DFT results

[r2SCAN molecular dynamics] Si0.5Ge0.5(100)-(2×1), with one H on each dimer atom, then modified (H replaced by F: 1.6 per nm²), recoil ejection of SiF from the surface, SiF launched as a whole with 7.469 eV along the outward normal, its Si having 3 bonds to surface Ge and lying 1.53 Å below the outermost atom, 1.22 nm² surface cell, T = 0 K, single trajectory: SiF displacement along the outward normal at t = 10.3 fs = 0.55 Å, SiF displacement along the outward normal at t = 20.8 fs = 1.05 Å, SiF displacement along the outward normal at t = 32.8 fs = 1.51 Å, SiF displacement along the outward normal at t = 49.3 fs = 2.04 Å, SiF displacement along the outward normal at t = 65.8 fs = 2.51 Å, SiF displacement along the outward normal at t = 86.8 fs = 3.03 Å
[r2SCAN molecular dynamics] Si(111), with one H on each top Si atom, then modified (H replaced by F: 7.8 per nm²), recoil ejection of SiF from the surface, kick along the outward normal to the group SiF as a whole, which has 3 Si-Si bonds to the surface and whose Si lies 1.61 Å below the highest atom, 1.15 nm² cell at 0 K, one trajectory after a recoil of 7.607 eV: SiF displacement along the outward normal at t = 114.76 fs = 3.50 Å
[r2SCAN molecular dynamics] restructured variant of non-crystalline Si3N4 carrying both NH and F, recoil ejection of SiF from the surface, SiF launched as a whole with 16.52 eV along the outward normal, its Si having 3 bonds to surface N and lying 1.49 Å below the outermost atom, 1.16 nm² surface cell, T = 0 K, single trajectory (remark: a learned potential made the glass): SiF displacement along the outward normal at t = 6.61 fs = 0.53 Å, SiF displacement along the outward normal at t = 13.58 fs = 1.02 Å, SiF displacement along the outward normal at t = 22.93 fs = 1.54 Å, SiF displacement along the outward normal at t = 33.41 fs = 2.01 Å, SiF displacement along the outward normal at t = 46.91 fs = 2.52 Å, SiF displacement along the outward normal at t = 63.41 fs = 3.04 Å